DFT results

- the reaction MoH2Cp2* → MoH2(Cp)* + (Cp)* on Mo(110): harmonic transition-state theory on RPBE//rev-vdW-DF2 (remark: an adsorbate's ring lies on the surface, and has nearly left its metal; it probably has a faster way to split) base-10 logarithm of the forward reaction rate constant in s⁻¹ at 200 °C 11.3, base-10 logarithm of the forward reaction rate constant in s⁻¹ at 300 °C 11.7, base-10 logarithm of the forward reaction rate constant in s⁻¹ at 400 °C 12.0
- elementary step Ir(acac)3* → Ir(CH3C(O)CC(CH3)O)(acac)2* + H* on Ir(211) with 5.5 CH3 nm⁻² preadsorbed, 1.82 nm² cell, acac: acetylacetonate: harmonic transition-state theory on rev-vdW-DF2 (remark: this method missed its lab check on clean surfaces' barriers; may be too fast, as any rise to the separated fragments isn't counted) base-10 logarithm of the forward reaction rate constant in s⁻¹ at 200 °C 5.1, base-10 logarithm of the forward reaction rate constant in s⁻¹ at 300 °C 6.5, base-10 logarithm of the forward reaction rate constant in s⁻¹ at 400 °C 7.5
- the reaction Hf(HCl)CpNCl* → HfCpNCl* + HCl* on Hf/N-terminated HfN(100): harmonic transition-state theory on rev-vdW-DF2 (remark: this method missed its lab check on barriers; an earlier saddle may be higher; a reactant or product has no intact minimum) base-10 logarithm of the forward reaction rate constant in s⁻¹ at 200 °C 10.0, base-10 logarithm of the forward reaction rate constant in s⁻¹ at 300 °C 10.7, base-10 logarithm of the forward reaction rate constant in s⁻¹ at 400 °C 11.1
- dissociation of adsorbed Ti(CH3)2 into adsorbed Ti(CH2)(CH3) and H on Si/Ti-terminated C54 TiSi2(131) (a < b < c setting): harmonic transition-state theory on rev-vdW-DF2 (remark: this method missed its lab check on barriers; the barrier may be too low, as DFT didn't follow the whole path) base-10 logarithm of the forward reaction rate constant in s⁻¹ at 200 °C 3.4, base-10 logarithm of the forward reaction rate constant in s⁻¹ at 300 °C 5.1, base-10 logarithm of the forward reaction rate constant in s⁻¹ at 400 °C 6.2, log10 of the backward rate constant in site⁻¹ s⁻¹ at 300 °C and unit coverages 8.8
- reaction Al(C2H5)(hfac)* → Al(hfac)* + C2H5* on Al/Cu-terminated θ-CuAl2(101), hfac: hexafluoroacetylacetonate: harmonic transition-state theory on RPBE//rev-vdW-DF2 base-10 logarithm of the forward reaction rate constant in s⁻¹ at 200 °C 4.0, base-10 logarithm of the forward reaction rate constant in s⁻¹ at 300 °C 5.5, base-10 logarithm of the forward reaction rate constant in s⁻¹ at 400 °C 6.6, log10 of the backward rate constant in site⁻¹ s⁻¹ at 300 °C and unit coverages 9.0
- the reaction AlH3(N(CH3)3)* → AlH2(N(CH3)3)* + H* on Al-terminated RuAl(100) precovered with 2.5 (EtCp) per nm², 1.61 nm² cell: harmonic transition-state theory on rev-vdW-DF2 (remark: this method missed its lab check on clean surfaces' barriers; the layer rearranges into a higher form than its reference, and a lower one may exist; the search may have missed a lower arrangement of the layer; may be too fast, as any rise to the separated fragments isn't counted) base-10 logarithm of the forward reaction rate constant in s⁻¹ at 200 °C 0.3, base-10 logarithm of the forward reaction rate constant in s⁻¹ at 300 °C 2.7, base-10 logarithm of the forward reaction rate constant in s⁻¹ at 400 °C 4.3
- the reaction HCHO* → HCO* + H* on Al-terminated D023-ZrAl3(110): harmonic transition-state theory on rev-vdW-DF2 (remark: this method missed its lab check on barriers) base-10 logarithm of the forward reaction rate constant in s⁻¹ at 200 °C 2.9, base-10 logarithm of the forward reaction rate constant in s⁻¹ at 300 °C 4.7, base-10 logarithm of the forward reaction rate constant in s⁻¹ at 400 °C 5.9, log10 of the backward rate constant in site⁻¹ s⁻¹ at 300 °C and unit coverages 7.4, log10 of the reaction probability per incident gas molecule at 300 °C 0.0
- reaction Ti(CH3CH(CH3)O)* → Ti(CH3C(CH3)O)* + H* on Si/Ti-terminated Ti5Si3(0001): harmonic transition-state theory on r2SCAN+rVV10//rev-vdW-DF2 (remark: the same calculation in rev-vdW-DF2 missed its lab check on barriers; run without spin, with rev-vdW-DF2's change with spin added; the program warned about an electronic state) base-10 logarithm of the forward reaction rate constant in s⁻¹ at 200 °C 9.9, base-10 logarithm of the forward reaction rate constant in s⁻¹ at 300 °C 10.4, base-10 logarithm of the forward reaction rate constant in s⁻¹ at 400 °C 10.7, log10 of the backward rate constant in site⁻¹ s⁻¹ at 300 °C and unit coverages 0.3
- CoI* -> Co* + I* on Co/Si-terminated CoSi2 (110): harmonic transition-state theory on rev-vdW-DF2 (remark: this method missed its lab check on barriers) base-10 logarithm of the forward reaction rate constant in s⁻¹ at 200 °C 9.2, base-10 logarithm of the forward reaction rate constant in s⁻¹ at 300 °C 9.7, base-10 logarithm of the forward reaction rate constant in s⁻¹ at 400 °C 10.0, log10 of the backward rate constant in site⁻¹ s⁻¹ at 300 °C and unit coverages 8.1
- the reaction CH3CH(CH3)OH* → CH3C(CH3)OH* + H* on Rh(111) precovered with 1.9 acac per nm², 1.57 nm² cell, acac: acetylacetonate: harmonic transition-state theory on optB88-vdW//rev-vdW-DF2 (remark: the same calculation in rev-vdW-DF2 missed its lab check on clean surfaces' barriers; the barrier may be too high, as the path starts above the reactants' lowest state; may be too fast, as any rise to the separated fragments isn't counted) base-10 logarithm of the forward reaction rate constant in s⁻¹ at 200 °C 0.6, base-10 logarithm of the forward reaction rate constant in s⁻¹ at 300 °C 2.8, base-10 logarithm of the forward reaction rate constant in s⁻¹ at 400 °C 4.3
- elementary reaction cyclo[CH(SiI)CHCHCHCH]_ads → cyclo[CH(Si)CHCHCHCH]_ads + I_ads over Si-terminated ZrSi2(021) (axis setting c < a < b): harmonic transition-state theory on RPBE//rev-vdW-DF2 base-10 logarithm of the forward reaction rate constant in s⁻¹ at 200 °C 13.0, base-10 logarithm of the forward reaction rate constant in s⁻¹ at 300 °C 13.1, base-10 logarithm of the forward reaction rate constant in s⁻¹ at 400 °C 13.1, log10 of the backward rate constant in site⁻¹ s⁻¹ at 300 °C and unit coverages 2.1
- reaction Si(CH3)3(OCH(CH2N(CH3)2)(CH3))* → dmap* + Si(CH3)3* on Cu(111), dmap: 1-dimethylamino-2-propoxide: harmonic transition-state theory on r2SCAN+rVV10//rev-vdW-DF2 (remark: the same calculation in rev-vdW-DF2 missed its lab check on barriers) base-10 logarithm of the forward reaction rate constant in s⁻¹ at 200 °C -4.2, base-10 logarithm of the forward reaction rate constant in s⁻¹ at 300 °C -1.5, base-10 logarithm of the forward reaction rate constant in s⁻¹ at 400 °C 0.4, log10 of the backward rate constant in site⁻¹ s⁻¹ at 300 °C and unit coverages -1.6, log10 of the reaction probability per incident gas molecule at 300 °C -9.7
- conversion of adsorbed CH3CH(CH)NC(CH3)NCH(CH2)CH3 and adsorbed oxygen into adsorbed CH3CH(CH)NC(CH3)NCH(CH)CH3 and adsorbed OH on Co(0001): harmonic transition-state theory on rev-vdW-DF2 (remark: this method missed its lab check on barriers; the barrier may be far too high, as the path may not begin at the reactant's lowest pose) log₁₀(k1/s⁻¹), forward step, per site with θ = 1 for each adsorbed reactant, T = 200 °C 1.7, log₁₀(k1/s⁻¹), forward step, per site with θ = 1 for each adsorbed reactant, T = 300 °C 3.8, log₁₀(k1/s⁻¹), forward step, per site with θ = 1 for each adsorbed reactant, T = 400 °C 5.2, log10 of the backward rate constant in site⁻¹ s⁻¹ at 300 °C and unit coverages 3.8
- reaction Ni(iPr-amd)* → Ni* + iPr-amd* on Al-terminated Ni2Al3(10-11), iPr-amd: N,N'-diisopropylacetamidinate: harmonic transition-state theory on rev-vdW-DF2 (remark: this method missed its lab check on barriers) base-10 logarithm of the forward reaction rate constant in s⁻¹ at 200 °C 2.2, base-10 logarithm of the forward reaction rate constant in s⁻¹ at 300 °C 4.1, base-10 logarithm of the forward reaction rate constant in s⁻¹ at 400 °C 5.4, log10 of the backward rate constant in site⁻¹ s⁻¹ at 300 °C and unit coverages 2.7
- SiH3N(CH3)2* → SiH2N(CH3)2* + H* on Si-terminated RhSi(011) (MnP type, b < a < c) with 10.1 F nm⁻² preadsorbed, 1.58 nm² cell: harmonic transition-state theory on optB88-vdW//rev-vdW-DF2 (remark: the same calculation in rev-vdW-DF2 missed its lab check on clean surfaces' barriers; the surface itself rearranges; the layer rearranges into a lower form than its reference; it may split as it lands; the layer has a lower arrangement that the search missed; counts from the reactant's rearranged layer; may include a further rebuilding of the surface; may be too fast, as any rise to the separated fragments isn't counted) base-10 logarithm of the forward reaction rate constant in s⁻¹ at 200 °C 10.7, base-10 logarithm of the forward reaction rate constant in s⁻¹ at 300 °C 11.0, base-10 logarithm of the forward reaction rate constant in s⁻¹ at 400 °C 11.3
- reaction WH2Cp2* + H* → WH2(Cp)* + CpH* on W(110): harmonic transition-state theory on r2SCAN+rVV10//rev-vdW-DF2 (remark: the same calculation in rev-vdW-DF2 missed its lab check on barriers; an adsorbate's ring lies on the surface, and has nearly left its metal; the saddle is only one stage's, and another may be higher; the barrier may be far too high, as the path may not begin at the reactant's lowest pose; DFT didn't follow the whole path) log₁₀(k1/s⁻¹), forward step, per site with θ = 1 for each adsorbed reactant, T = 200 °C -4.3, log₁₀(k1/s⁻¹), forward step, per site with θ = 1 for each adsorbed reactant, T = 300 °C -1.3, log₁₀(k1/s⁻¹), forward step, per site with θ = 1 for each adsorbed reactant, T = 400 °C 0.8